vdW-DF2 gives KRbH₂F₄ in I422 a C33 of 52.57 GPa, a C44 of 13.07 GPa, a Poisson's ratio (Voigt–Reuss–Hill average) of 0.304, a polycrystalline longitudinal elastic wave velocity vl of 4.426 km s⁻¹, a transverse elastic wave velocity in the polycrystal of 2.350 km s⁻¹ and an elastic-constant Debye temperature TD of 316.9 K.
DFT-HSE06 predicts that CdSe in R3m (-2% uniaxial strain along [1-100]) (remark: without LO-TO splitting) has a highest Γ-point phonon frequency of 200 cm-1.
HSE06+D3(BJ) predicts that TiTe3 in P21/m (at 4 GPa) (remark: without LO-TO splitting) has a highest Γ-point phonon frequency of 301 cm-1.
DSH gives Ca₂LaTaO₆ in C2/m a calculated lowest direct bandgap of 6.418 eV.